[DFT-HSE06] InSe2 (C2/m, No. 12): computed minimum direct band gap = 1.19 eV, computed SOC-corrected band gap = 0.87 eV
[DFT-HSE06] Zn3HgSe4 (Pmn2_1, No. 31): computed minimum direct band gap = 1.70 eV, computed SOC-corrected band gap = 1.58 eV
[DFT-HSE06] AlYSe3 (Pm, No. 6): computed minimum direct band gap = 2.56 eV
[DFT-HSE06] La5B4N9 (Pbcm, No. 57): computed minimum direct band gap = 2.20 eV
[DFT-HSE06] Cu2HgSnTe3Se (Cm): computed minimum direct band gap = 0.35 eV
[DFT-HSE06] MoYB4 (Pbam, No. 55): computed minimum direct band gap = 0.64 eV [expt.: band gap = 0.28 eV (resistivity vs temperature)]
[DFT-HSE06] YRhO3 (Pnma): computed minimum direct band gap = 2.63 eV, computed SOC-corrected band gap = 2.60 eV
[DFT-HSE06] AgRuS2O8 (C2/m, No. 12): computed minimum direct band gap = 2.39 eV, computed SOC-corrected band gap = 2.38 eV
[DFT-HSE06] Sc2SeS2 (Fddd, No. 70): computed minimum direct band gap = 1.53 eV, computed SOC-corrected band gap = 1.49 eV
[DFT-HSE06] Pd3PbP16F48 (I-4m2, No. 119): computed minimum direct band gap = 2.13 eV
[DFT-HSE06] Bi12SiO20 (I23): computed minimum direct band gap = 3.92 eV
[DFT-HSE06] Ag2Ba3S4 (C2/c, No. 15): computed minimum direct band gap = 2.93 eV, computed SOC-corrected band gap = 2.92 eV
[DFT-HSE06] Hg2AgBSe4 (I-4, No. 82): computed minimum direct band gap = 0.67 eV
[DFT-HSE06] InLa3Te6 (Cmc2_1, No. 36): computed minimum direct band gap = 1.70 eV, computed SOC-corrected band gap = 1.35 eV
[DFT-HSE06] NaRbS (P4/nmm, No. 129): computed minimum direct band gap = 3.55 eV
[DFT-HSE06] NbBr2 (C2/m, No. 12): computed minimum direct band gap = 1.35 eV
[DFT-HSE06] SnSrTeO6 (P312, No. 149): computed minimum direct band gap = 4.82 eV, computed SOC-corrected band gap = 4.69 eV, density = 5.44 g/cm^3, decomposition energy (negative if stable) = -35 meV atom⁻¹
[DFT-HSE06] CdSrSi2P4 (I-4, No. 82): computed minimum direct band gap = 1.00 eV, computed SOC-corrected band gap = 1.00 eV
[HSE06+D3] GaGeTe (P-3m1, No. 164): computed minimum direct band gap = 1.31 eV, computed SOC-corrected band gap = 1.14 eV, density = 5.29 g/cm^3, decomposition energy (negative if stable) = 26 meV atom⁻¹ [expt.: GaGeTe (rhombohedral, R-3m): density = 5.46 g/cm³ (calculated from lattice parameters, X-ray)]
[DFT-HSE06] α-SrCN2 (Pnma): computed minimum direct band gap = 5.56 eV, computed SOC-corrected band gap = 4.90 eV
[DFT-HSE06] Th2AsON (P3m1, No. 156): computed minimum direct band gap = 1.69 eV, density = 9.58 g/cm^3, decomposition energy (negative if stable) = -14 meV atom⁻¹
[DFT-HSE06] Zr3Tm4O12 (P-1, No. 2) (remark: 4f levels left out): computed minimum direct band gap = 6.02 eV
[DFT-HSE06] MoSc3N4 (P2/c, No. 13): computed minimum direct band gap = 1.43 eV
[DFT-HSE06] MgCu2SiSe4 (Pmn2_1, No. 31): computed minimum direct band gap = 2.10 eV